{"compound": "trigonal AgBaCl6La", "space_group": "P3", "method": "r²SCAN+rVV10", "density ρ [g/cm³]": 4.33, "energy relative to competing phases [meV per atom]": 11, "cohesive energy (E_coh) [eV/atom]": 4.37}
{"compound": "ZrSe3", "space_group": "P21/m", "method": "r²SCAN+rVV10", "density ρ [g/cm³]": 5.66, "energy relative to competing phases [meV per atom]": -62, "cohesive energy (E_coh) [eV/atom]": 4.76}
{"compound": "orthorhombic Ga2O7Si3", "space_group": "Cmc21", "method": "r²SCAN+rVV10", "density ρ [g/cm³]": 3.40, "energy relative to competing phases [meV per atom]": 147, "cohesive energy (E_coh) [eV/atom]": 5.81}
{"compound": "cubic FeRuTaTc", "space_group": "F-43m", "method": "r²SCAN", "density ρ [g/cm³]": 12.38, "cohesive energy (E_coh) [eV/atom]": 6.50, "DOS at the Fermi level [per eV per atom]": 0.795}
{"compound": "Li3SiO3F", "space_group": "Cmc21", "method": "r²SCAN", "density ρ [g/cm³]": 2.47, "energy relative to competing phases [meV per atom]": 18, "cohesive energy (E_coh) [eV/atom]": 5.18}
{"compound": "Ni3InSnS2", "space_group": "R-3m", "method": "r²SCAN", "density ρ [g/cm³]": 7.01, "energy relative to competing phases [meV per atom]": -4, "cohesive energy (E_coh) [eV/atom]": 4.09, "DOS at the Fermi level [per eV per atom]": 0.43}
{"compound": "cubic Bi12LaRu4", "space_group": "Im-3", "method": "r²SCAN", "density ρ [g/cm³]": 11.03, "energy relative to competing phases [meV per atom]": 58, "cohesive energy (E_coh) [eV/atom]": 3.42, "DOS at the Fermi level [per eV per atom]": 0.58}
{"compound": "hexagonal Ba3Hg2SiSr3", "space_group": "P-62m", "method": "r²SCAN", "density ρ [g/cm³]": 5.13, "cohesive energy (E_coh) [eV/atom]": 2.26}